We ran r2SCAN on a (112)-oriented BeCdGe2Sb4 surface in #82 and found that its surface energy γ is 0.53 J/m2. We ran r2SCAN on a (015)-oriented Ta3Mo surface in #71 and found that its surface energy γ is 2.97 J/m2. When a (411)-oriented Zr5AlPb2 surface in #140 is calculated with r2SCAN, the surface energy γ is 1.59 J/m2. When a (01-12)-oriented Cu3Sc3Te8 surface in #166 is calculated with r2SCAN, the surface energy γ is 0.34 J/m2. We ran r2SCAN+rVV10 on a (010)-oriented Ba3Pb2(BO3)3Cl surface in #20 and found that its surface energy γ is 0.70 J/m2. We ran r2SCAN on a (221)-oriented Cu3AsSeS3 surface in #8 and found that its surface energy γ is 0.32 J/m2. We ran r2SCAN on a (116)-oriented TaMo4 surface in #139 and found that its surface energy γ is 3.30 J/m2. We ran r2SCAN+rVV10 on a (01-18)-oriented ZnAlSbSe surface in #160 and found that its surface energy γ is 0.62 J/m2. We ran r2SCAN on a (100)-oriented AgHgAsO4 surface in #63 (remark: perhaps lowered by a distortion) and found that its surface energy γ is 0.40 J/m2. We ran r2SCAN on the (012) surface of Nb5InC2 in Immm and found that its surface energy γ is 2.21 J/m2. We ran r2SCAN+rVV10 on a (001)-oriented NaIn2Ga surface in #123 and found that its surface energy γ is 0.52 J/m2. We ran r2SCAN on a (101)-oriented Hf4C2N surface in #12 and found that its surface energy γ is 2.19 J/m2.